Calculated properties

When C<sub>10</sub>H<sub>11</sub>BrO (P2<sub>1</sub>) is calculated with r2SCAN+rVV10, the hole mass (along b) is 2.4 m_e, the hole mass (at 3° from a) is 5.8 m_e and the hole mass (at 3° from the normal to the ab plane) is 20 m_e.
We ran r2SCAN+rVV10 on C<sub>22</sub>H<sub>16</sub>CoN<sub>14</sub>S<sub>2</sub> (P-1) and found that its hole mass (at 9° from [101]) is 13 m_e.
We ran r²SCAN on orthorhombic Gd<sub>2</sub>TiO<sub>5</sub> and found that its hole mass (along b) is 1.7 m_e and its hole mass (along c) is 2.0 m_e.
When F3 Sc1 (R-3c) is calculated with r²SCAN, the hole mass (in the ab plane) is 5.0 m_e and the hole mass (along c) is 5.1 m_e.
We ran r2SCAN+rVV10 on K1 La1 Pb2 Se4 (P2/m) and found that its hole mass (at 6° from the normal to the bc plane) is 0.52 m_e, its hole mass (at 6° from c) is 0.93 m_e and its hole mass (along b) is 1.6 m_e.
When Ge1 H3 Rb1 (P2<sub>1</sub>/m) is calculated with r²SCAN, the hole mass (along [10−1]) is 0.66 m_e, the hole mass (at 22° from [101]) is 2.1 m_e and the hole mass (along b) is 2.2 m_e.
We ran r²SCAN on As2 Ca1 O8 Sr2 (R-3m) and found that its hole mass (in the ab plane) is 5.4 m_e and its hole mass (along c) is 2.1 m_e.
When Br1 Cu1 Ga2 Se3 (Cm) is calculated with r2SCAN+rVV10, the hole mass (along b) is 0.31 m_e, the hole mass (at 2° from c) is 1.6 m_e and the hole mass (at 2° from the normal to the bc plane) is 34 m_e.
When Gd1 Ni1 O3 Rb1 (Cmcm) is calculated with r2SCAN+U, the hole mass (along c) is 1.8 m_e and the hole mass (along a) is 27 m_e.
We ran r²SCAN on ordered Cd<sub>0.5</sub>Zn<sub>0.5</sub>O (R3m) and found that its hole mass (in the ab plane) is 1.3 m_e and its hole mass (along c) is 2.9 m_e.
When F5 Ta1 (Pnma) is calculated with r2SCAN+rVV10, the hole mass (along c) is 11 m_e and the hole mass (along b) is 20 m_e.
We ran r2SCAN+rVV10 on AlCrSe3 (P21/m) and found that its hole mass (along b) is 0.61 m_e, its hole mass (at 3° from a) is 4.4 m_e and its hole mass (at 3° from the normal to the ab plane) is 24 m_e.
We ran r2SCAN+rVV10 on I6 Pb1 Sn2 (R-3m) and found that its hole mass (in the ab plane) is 2.8 m_e and its hole mass (along c) is 2.3 m_e.
When O6 Re1 Sb1 (P2<sub>1</sub>/m) is calculated with r²SCAN, the hole mass (at 3° from the normal to the ab plane) is 3.6 m_e, the hole mass (along b) is 4.1 m_e and the hole mass (at 3° from a) is 11 m_e.
We ran r2SCAN+rVV10 on As1 P2 Sr3 (P-62m) and found that its hole mass (in the ab plane) is 0.87 m_e and its hole mass (along c) is 0.45 m_e.
We ran r2SCAN+rVV10 on C<sub>6</sub>H<sub>12</sub>Cl<sub>6</sub>N<sub>8</sub>O<sub>2</sub>P<sub>6</sub> (P-1) and found that its hole mass (at 13° from [111]) is 8.2 m_e, its hole mass (at 7° from [11−1]) is 26 m_e and its hole mass (at 12° from [1−10]) is 35 m_e.